DFT results

amorphous Zr2Al2O7, reaction Zr-O + HCl → Zr-Cl + H-O of one molecule with one Zr-O bond, at one 2.17 Å bond picked for a low transition state and for a low product, with the attacked Zr bonded to 7 O, and the leaving O to 1 Al and 2 Zr at angles of 99° and 138° to the bond, in the product / r2SCAN+rVV10 (remark: a learned potential made the glass; other bonds change too; the molecule falls apart with no barrier; the attacked bond doesn't fully break) / distance from the attacked Zr to the leaving O: 2.41 Å / distance from the attacked Zr to the molecule's Cl: 3.06 Å / distance from the molecule's Cl to the transferred H: 2.69 Å / distance from the leaving O to the transferred H: 0.98 Å